- trigonal ordered Cd0.5Zn0.5Se0.875Te0.125 (space group P3m1): DFT-PBEsol heat of formation -0.5 eV atom⁻¹
- HfCoSi (space group I4/mmm): DFT-r2SCAN heat of formation -0.7 eV atom⁻¹
- orthorhombic In3P2As (space group Pmn21): MACE-MPA-0 (machine-learned potential) heat of formation -0.2 eV atom⁻¹
- rhombohedral ordered Sn0.5Ge0.5Se0.5Te0.5 (space group R3m): LAK (remark: doubtful: it includes the strain energy of another functional's geometry) heat of formation -0.1 eV atom⁻¹
- tetragonal RuIr4Co3 (space group P4/mmm): DFT-r2SCAN heat of formation 0.0 eV atom⁻¹
- UNi4Pt (space group R3m): rVV10 heat of formation -0.4 eV atom⁻¹
- monoclinic Cd6S2SeTe3 (space group Cm): OFR2 heat of formation -0.6 eV atom⁻¹
- tetragonal ordered Hf0.5Ti1.5Cu (space group P4mm): MACE-MPA-0 (machine-learned potential) heat of formation -0.1 eV atom⁻¹
- rhombohedral SrCa2Ga9 (space group R-3m): DFT-r2SCAN heat of formation -0.4 eV atom⁻¹
- trigonal SnNi2Se3 (space group P-3m1): DFT-r2SCAN heat of formation -0.3 eV atom⁻¹
- orthorhombic ordered Ba1.5Sr2.5CaZn (space group Imm2): DFT (LDA) heat of formation 0.0 eV atom⁻¹
- tetragonal ordered Ta0.5Nb0.5W0.5Mo0.5 (space group P4mm): TM (remark: doubtful: it includes the strain energy of another functional's geometry) heat of formation -0.1 eV atom⁻¹
- V5WRu4 (space group P4/mmm): r2SCAN+SOC (remark: doubtful: it includes the strain energy of another functional's geometry) heat of formation -0.3 eV atom⁻¹
- MgCdTi2N4 (space group Pc): DFT-r2SCAN heat of formation -1.2 eV atom⁻¹
- hexagonal NiIn6Bi2 (space group P-62m): PET-OMat-S (machine-learned potential) heat of formation 0.0 eV atom⁻¹
- orthorhombic ordered Ba0.75Sr0.25Se0.75Te0.25 (space group Pmmm): MACE-MPA-0 (machine-learned potential) heat of formation -2.0 eV atom⁻¹